{"formula": "ZnMe2 adsorbed on amorphous SiO2 with 4.1 OH per nm²", "case": "0.69 intact molecules per nm²", "xc": "RPBE-D3//r2SCAN+rVV10", "remark": "the same calculation in r2SCAN+rVV10 missed its lab check; one small patch, and a learned potential made the glass; the surface is metastable, as it has a lower form", "electronic adsorption energy ΔE_ads, exothermic negative [eV]": -0.64}